Crystal & Case & Functional & Remark & Result \\
\hline
CH3CH2CH2CH* → CH3CH2CH2C* + H* on Rh(211) & - & rev-vdW-DF2 & this method missed its lab check & reaction barrier measured from the adsorbed reactant 0.20 eV \\
splitting of chemisorbed Si3H8 into adsorbed SiH3SiHSiH3 and a hydrogen adatom on Si-terminated Mo3Si(110) & - & RPBE//rev-vdW-DF2 & it probably has a faster way to split & reaction barrier measured from the adsorbed reactant 0.53 eV; Ea,app (from the gas-phase reactant) -0.42 eV \\
the reaction CH3CH2CH2* → CH3CHCH2* + H* on Ni-terminated δ-Ni2Si(100) (axes b < a < c) & - & optB88-vdW//rev-vdW-DF2 & the same calculation in rev-vdW-DF2 missed its lab check & reaction barrier measured from the adsorbed reactant 0.25 eV \\
the reaction cyclo[CH(SiH2)CHCHCHCH]* → (Cp)* + SiH2* on Si-terminated IrSi(011) (axes b < a < c) & - & optB88-vdW//rev-vdW-DF2 & the same calculation in rev-vdW-DF2 missed its lab check; the saddle is mainly another motion than the bond's breaking & reaction barrier measured from the adsorbed reactant 0.61 eV \\
CH3CH2C* → CH3CHC* + H* on Ir(211) & - & optB88-vdW//rev-vdW-DF2 & the same calculation in rev-vdW-DF2 missed its lab check & reaction barrier measured from the adsorbed reactant 0.56 eV \\
the reaction MoF6* → MoF5* + F* on Mo(110) precovered with 14.3 Zn per nm² & 1.12 nm² cell & RPBE//rev-vdW-DF2 & DFT didn't follow the whole path & reaction barrier measured from the adsorbed reactant 1.10 eV; Ea,app (from the gas-phase reactant) 0.25 eV \\
surface dissociation step CH2CCHCCH* + * → CHCCHCCH* + H* on Al/Co-terminated CoAl(110) & - & rev-vdW-DF2 & this method missed its lab check & reaction barrier measured from the adsorbed reactant 0.42 eV; Ea,app (from the gas-phase reactant) -4.01 eV \\
the reaction SiH3SiH2* → SiH3* + SiH2* on Si-terminated TaSi2(10-12) & - & rev-vdW-DF2 & this method missed its lab check; only an estimate, as no saddle converged & reaction barrier measured from the adsorbed reactant 0.15 eV \\
dissociation of Ta(NH2)F4* into Ta(NH2)F3* and F* on N-terminated ε-TaN(10-11) & - & optB88-vdW//rev-vdW-DF2 & the same calculation in rev-vdW-DF2 missed its lab check & reaction barrier measured from the adsorbed reactant 0.26 eV \\
the reaction C2H5* → C2H4* + H* on Al-terminated Al3Ta(110) & - & RPBE//rev-vdW-DF2 & - & reaction barrier measured from the adsorbed reactant 1.33 eV \\
the reaction COOH* → CO* + OH* on Si-terminated PtSi(011) (axes b < a < c) & - & optB88-vdW//rev-vdW-DF2 & the same calculation in rev-vdW-DF2 missed its lab check & reaction barrier measured from the adsorbed reactant 0.63 eV \\
the reaction CH2* → CH* + H* on Si-terminated tetragonal MoSi2(112) & - & optB88-vdW//rev-vdW-DF2 & the same calculation in rev-vdW-DF2 missed its lab check & reaction barrier measured from the adsorbed reactant 0.77 eV \\
dissociation of adsorbed SiN into adsorbed N and Si on the Ni/Si-terminated NiSi(111) surface & - & optB88-vdW//rev-vdW-DF2 & the same calculation in rev-vdW-DF2 missed its lab check & reaction barrier measured from the adsorbed reactant 0.84 eV \\
dissociation of adsorbed NO into adsorbed N and O on Ni(111) & - & r²SCAN+rVV10//rev-vdW-DF2 & the same calculation in rev-vdW-DF2 missed its lab check & reaction barrier measured from the adsorbed reactant 1.22 eV \\
reaction cyclo[CH2CHCHCHCHCH]* → C6H6* + H* on Al-terminated Al3Ti(110) & - & optB88-vdW//rev-vdW-DF2 & the same calculation in rev-vdW-DF2 missed its lab check & reaction barrier measured from the adsorbed reactant 0.80 eV \\
splitting of chemisorbed CH3NH into adsorbed CH3N and a hydrogen adatom on Si-terminated CoSi2(111) & - & optB88-vdW//rev-vdW-DF2 & the same calculation in rev-vdW-DF2 missed its lab check & reaction barrier measured from the adsorbed reactant 1.48 eV \\
the reaction SiH2N(C(CH3)(NCH3))(CH3)* → Me-amd* + SiH2* on Sc/Si-terminated ScSi(010) (axes c < a < b) & Me-amd: N,N'-dimethylacetamidinate & rev-vdW-DF2 & this method missed its lab check; the program warned about an electronic state & reaction barrier measured from the adsorbed reactant 0.04 eV \\
reaction Ru(acac)2(CO)2* → Ru(acac)2(CO)* + CO* on Ru(0001) precovered with 7.5 H per nm² & 1.59 nm² cell, acac: acetylacetonate & optB88-vdW//rev-vdW-DF2 & the same calculation in rev-vdW-DF2 missed its lab check on clean surfaces' barriers & reaction barrier measured from the adsorbed reactant 0.18 eV; ΔEa,app (covered − clean), with gas-phase reference states 0.36 eV \\
reaction CH4* → CH3* + H* on Al-terminated RuAl(100) precovered with 5.6 CH3 per nm² & 1.07 nm² cell & RPBE//rev-vdW-DF2 & the reactant is unbound in this method, so this means little & reaction barrier measured from the adsorbed reactant 1.92 eV \\
CH3 transfer from adsorbed Si(CH3)(OC(CH3)(CHC(CH3)(O))) to the Cu(111) surface leaving adsorbed SiOC(CH3)(CHC(CH3)(O)) & - & RPBE//rev-vdW-DF2 & - & reaction barrier measured from the adsorbed reactant 1.18 eV \\
Rh(C2H5)Cl2(ads) → RhCl2(ads) + C2H5(ads) on mixed-terminated (Al/Rh) RhAl(110) & - & RPBE//rev-vdW-DF2 & - & reaction barrier measured from the adsorbed reactant 1.19 eV \\
*C2H5 → *CH3 + *CH2 on the Si-terminated (10-12) facet of NbSi2 & - & r²SCAN+rVV10//rev-vdW-DF2 & the same calculation in rev-vdW-DF2 missed its lab check; the surface itself rearranges & reaction barrier measured from the adsorbed reactant 1.89 eV \\
reaction Al(N(CH3)2)2(Cp)* → Al(N(CH3)2)(Cp)* + N(CH3)2* on Al-terminated θ-CuAl2(001) & - & rev-vdW-DF2 & this method missed its lab check & reaction barrier measured from the adsorbed reactant 0.65 eV; Ea,app (from the gas-phase reactant) -1.96 eV \\
WOF4* → WOF3* + F* on the Si-terminated tetragonal WSi2(112) surface & - & r²SCAN+rVV10//rev-vdW-DF2 & the same calculation in rev-vdW-DF2 missed its lab check; the saddle is mainly another motion than the bond's breaking; the top lies below the separated reactants or products & reaction barrier measured from the adsorbed reactant -0.23 eV; Ea,app (from the gas-phase reactant) -0.85 eV \\
bond scission step SiHCl3* → SiCl3* + H* on the Co/Si-terminated (100) facet of CoSi at an initial coverage of 7.7 O* per nm² & 1.17 nm² cell & r²SCAN+rVV10//rev-vdW-DF2 & the same calculation in rev-vdW-DF2 missed its lab check on clean surfaces' barriers; the surface itself rearranges; the energy of spin polarization is rev-vdW-DF2's; the layer rearranges into a lower form than its reference; an adsorbed state may be short-lived; it may split as it lands; the layer has a lower arrangement that the search missed; counts from the reactant's rearranged layer; the barrier may be too low, as DFT didn't follow the whole path; the slab's lower magnetic state isn't used & reaction barrier measured from the adsorbed reactant 0.28 eV \\
reaction Mo(N(CH3)2)(NH)* → Mo(N(CH3)2)N* + H* on Mo/N-terminated β-Mo2N(001) & - & optB88-vdW//rev-vdW-DF2 & the same calculation in rev-vdW-DF2 missed its lab check & reaction barrier measured from the adsorbed reactant 1.28 eV \\
Ti(NH)F2(ads) → TiF2(ads) + NH(ads) on mixed-terminated (N/Ti) TiN(100) & - & optB88-vdW//rev-vdW-DF2 & the same calculation in rev-vdW-DF2 missed its lab check; the barrier may be too low, as DFT didn't follow the whole path & reaction barrier measured from the adsorbed reactant 2.40 eV \\
the reaction SiHI2* → SiI2* + H* on Si-terminated NiSi2(111) & - & RPBE//rev-vdW-DF2 & a reactant or product has no intact minimum & reaction barrier measured from the adsorbed reactant 0.66 eV \\
the reaction CCHCHC* → CCHCC* + H* on W(110) & - & RPBE//rev-vdW-DF2 & - & reaction barrier measured from the adsorbed reactant 1.08 eV \\
reaction CoCp(CO)* → Co(CO)* + (Cp)* on Co(0001) & - & optB88-vdW//rev-vdW-DF2 & the same calculation in rev-vdW-DF2 missed its lab check; the saddle has no imaginary mode on a rigid slab; the barrier may be far too high, as the path may not begin at the reactant's lowest pose & reaction barrier measured from the adsorbed reactant 0.81 eV \\